PBE+U predicts that ordered Sr₀.₅Ca₀.₅HfO₃ [Cmmm] (remark: doubtful) has a direction-averaged hole mass mh (harmonic mean) of 1.348 m₀.
RPBE predicts that In₄GaAlP₆ [P3m1] has a direction-averaged hole mass mh (harmonic mean) of 0.262 m₀.
PBEsol predicts that LaSbSc2O6 [R32] (at 4 GPa) has a direction-averaged hole mass mh (harmonic mean) of 1.374 m₀.
PBEsol predicts that ordered Mg₀.₅Zn₀.₂₅Hg₀.₂₅S₀.₂₅Te₀.₇₅ [Pmm2] ((001)-plane biaxial strain: -0.5%) has a direction-averaged hole mass mh (harmonic mean) of 0.493 m₀, a strain-induced change in total energy of 0.216 meV atom⁻¹ and an average in-plane normal stress (+ tensile, − compressive) of -0.223 GPa.
revPBE gives CaGaGeH [P3m1] ((0001)-plane biaxial strain: -1%) a direction-averaged hole mass mh (harmonic mean) of 0.112 m₀.
rSCAN gives TiO2 [P3121] (+0.5% uniaxial strain along [0001]) (remark: doubtful) a direction-averaged hole mass mh (harmonic mean) of 1.718 m₀. In experiments on unstrained TiO2 (anatase, I41/amd), the hole mass is 0.8 m_e.
PBE gives a two-dimensional structure of CdBr₂ (cadmium(II) bromide) (keeping the CdCl₂ lattice) a direction-averaged hole mass mh (harmonic mean) of 0.739 m₀.
LDA gives GeC3O8 [C2] (+3% uniaxial strain along [100]) a direction-averaged hole mass mh (harmonic mean) of 1.944 m₀.
optB86b-vdW predicts that NaSb₂NbO₆ [P4mm] (2 GPa) has a direction-averaged hole mass mh (harmonic mean) of 1.044 m₀.
PBEsol predicts that a sheet of PtPdS4 (+3% biaxial strain in its plane) has a direction-averaged hole mass mh (harmonic mean) of 1.006 m₀, a strain-induced change in total energy of 19.30 meV atom⁻¹ and a mean in-plane stress (σxx + σyy)/2 (negative in compression) of 2.808 N/m.
vdW-DF-C09 predicts that La₂ScInO₆ [P2₁/c] ((001)-plane biaxial strain: -2.4%) has a direction-averaged hole mass mh (harmonic mean) of 1.162 m₀.
PBE gives TiSiC₂ [R3m] a direction-averaged hole mass mh (harmonic mean) of 1.422 m₀.